Calculated properties

With rev-vdW-DF2, we obtain for Ta4Nb4C5P3 (space group Cm) a density of states within about 0.4 eV of the Fermi level of 0.655 states/eV per atom.

Calculations on InGaO3 (indium gallium oxide) (space group Cm) with r2SCAN yield a mean electron effective mass of 0.21 electron masses.

Calculations on a nitrogen-for-carbon substitution in Ti3AlC2 (titanium aluminum carbide) (space group P63/mmc) (1/16 substitution) with RPBE yield a density of states within about 0.4 eV of the Fermi level of 0.326 states/eV per atom.

With MACE-MPA-0 (machine-learned potential), we obtain for a (10-10)-oriented wurtzite SnC surface (H-terminated 15.4 Å slab) a surface energy relative to the bulk and H2 molecules of -0.556 J/m².